We ran r²SCAN on Ta3TiC4 [I4/mmm] and found that its N(E) within ~0.4 eV of E_F is 0.304 states/eV per atom. We ran GGA-PBEsol on HfB12 [#225] and found that its N(E) within ~0.4 eV of E_F is 0.102 states/eV per atom. We ran r2SCAN+SOC on the neutral zinc vacancy (4-fold site) in Ba2Au4Zn3Ga [#115] (30-atom cell, chemical potentials of the pure elements) (remark: doubtful: it includes the strain energy of another functional's geometry) and found that its energy of formation is 0.7 eV. When the neutral germanium vacancy in WGeAs [#12] (36-atom cell, chemical potentials of the pure elements) is calculated with LDA (remark: doubtful: it includes the strain energy of another functional's geometry), the energy of formation is 3.6 eV. When a (10-10) slab of KRhSe2 [#164] (d_slab = 13.2 Å) is calculated with optB88-vdW, the electron affinity (EA) is 3.1 eV. We ran GGA-PBEsol on germanium incorporated on the gallium sublattice in ZnGa2Se4 [#111] (sublattice concentration 1/8) (remark: doubtful) and found that its net spin magnetic moment per cell is 0.482 μB and its maximum spin magnetic moment on a single atom is 0.075 μB. When a neutral Nb-on-W antisite in Nb2WSi6 [C222] (36-atom cell, from the pure elements) is calculated with r²SCAN, the energy of formation is -0.8 eV. We ran MVS on gold incorporated on the platinum sublattice in SrMgHfPt2 [#119] (sublattice concentration 1/10) and found that its N(E) within ~0.4 eV of E_F is 0.610 states/eV per atom. We ran LDA on a (010) slab of MgHg2S3 [#44] (d_slab = 18.4 Å) and found that its γ_surf is 0.4 J/m². When Al3InGa6P10 [#1] is calculated with MACE-MPA-0+D3(BJ) (machine-learned potential), the cell volume per atom is 21 Å3/atom. When sodium incorporated on the vanadium sublattice in orthorhombic perovskite CaVO3 (sublattice concentration 1/8) is calculated with r²SCAN, the cell length a is 5.399 Å, the b-axis lattice constant is 7.596 Å, the cell parameter along the c axis is 5.321 Å, the mean dopant-site bond length (CN = 6) is 2.168 Å and the ΔV/V (per-atom volumes) is 3.240 %. When a (11-20) slab of Ti2SnN [#194] (d_slab = 6.3 Å) is calculated with r2SCAN+SOC, the N(E) within ~0.2 eV of E_F is 0.469 states/eV per atom. When silver incorporated on the gold sublattice in A15 Ta3Au (sublattice concentration 1/8) is calculated with HSE, the N(E) within ~0.4 eV of E_F is 0.891 states/eV per atom. When In2AlAs3 [#186] is calculated with HSE, the cell volume per atom is 27 Å3/atom. When Zr substituting for Y in CrB-type YSi [Cmcm] (1 in 16) is calculated with HSE, the N(E) within ~0.4 eV of E_F is 0.402 states/eV per atom. We ran TPSS on Cd3InGaO6 [#160] (remark: doubtful: it includes the strain energy of another functional's geometry) and found that its formation enthalpy is -1.3 eV per atom. When In substituting for Ti in L12 TiPt3 [Pm-3m] (1 in 8) is calculated with GGA-PBEsol, the N(E) within ~0.4 eV of E_F is 0.524 states/eV per atom. We ran r²SCAN on a neutral sulfur-on-selenium antisite in CdHgSSe [#31] (32-atom host supercell) and found that its calculated maximum gap around the Fermi energy is 0.400 eV and its calculated occupied-unoccupied gap is 0.400 eV. When the (110) surface of Ba5Sr4Mg [P4/mmm] (12.3 Å film) is calculated with HISS, the work function Φ is 2.4 eV. When La2Ta2O5Se2 [#139] is calculated with GGA-PBEsol, the min. optical phonon freq. at Γ (imag. as negative) is 42.96 1/cm. When the neutral sodium vacancy (site 2 of 2) in Na2LaTlI6 [#146] (30-atom host supercell) is calculated with LDA (remark: doubtful: the moment doesn't fit the electron count, so bands are partly filled on this k-mesh), the calculated maximum gap around the Fermi energy is 2.654 eV and the calculated occupied-unoccupied gap is 0.000 eV. We ran r²SCAN on the (110) surface of VMnRuZn [F-43m] (4.2 Å film) (remark: doubtful) and found that its avg. NN distance r_NN is 2.474 Å, its film thickness t from the outermost nuclear positions is 2.617 Å and its minimum nearest-neighbour distance is 2.422 Å. We ran r2SCAN+D3(BJ)-ATM on AgBiSb2Te4 [#139] (remark: doubtful: the cell and its end members may not have kept one structure) and found that its energy relative to the composition-weighted average of AgSb3Te4 and AgBi3Te4 in their I4/mmm forms is -0.905 meV per atom. When a (100) slab of VRuNiGa [#119] (d_slab = 5.7 Å) is calculated with r²SCAN, the N(E) within ~0.2 eV of E_F is 0.809 states/eV per atom. We ran GGA-PBEsol on a (10-11) slab of Ag2Al3 [#166] (d_slab = 10.2 Å) and found that its N(E) within ~0.2 eV of E_F is 0.297 states/eV per atom. We ran HSE on a free-standing 2D crystal of TlCuSe [#129] (1-layer-thick film) and found that its electron affinity (EA) is 2.1 eV. When ordered Sc2S0.5Te2.5 [#12] is calculated with r²SCAN, the formation enthalpy is -1.5 eV per atom. We ran HSE03 on Pd20AgAu3 [#139] (remark: doubtful: it includes the strain energy of another functional's geometry) and found that its energy relative to the composition-weighted average of Pd5Au and Pd5Ag in their P4/mmm forms is -2.568 meV per atom. When a (001) slab of rutile TiO2 (d_slab = 7.4 Å) is calculated with HSE, the calculated VBM–CBM gap is 3.1 eV. Experimentally, bulk TiO2 (rutile, P42/mnm) has a band gap of 3.0 eV (bulk). We ran HSEsol on MnCo2Ga3 [P4/mmm] and found that its magnetic moment is 0.5 Bohr magnetons per atom. When a (001) slab of Ti5Co6Zn [#71] (d_slab = 18.6 Å) is calculated with PET-OMat-S (machine-learned potential), the γ_surf is 2.0 J/m². We ran GGA-PBEsol on Ca substituting for Sr in Sr2MgAg3Bi4 [C222] (1 in 6) and found that its N(E) within ~0.4 eV of E_F is 0.194 states/eV per atom.